Simulation summary

YIn2Hf3C5N (P1); DFT (r2SCAN); enthalpy of formation: -0.33 eV atom⁻¹